When the nickel silicide Ni5Si2 (space group C2/c, no. 15) is calculated with DFT-PBEsol (remark: doubtful: it relaxed to a cell whose proportions differ from the given one's by over 8%), the lowest optical phonon at the zone centre (negative if imaginary) is 56.93 cm⁻¹.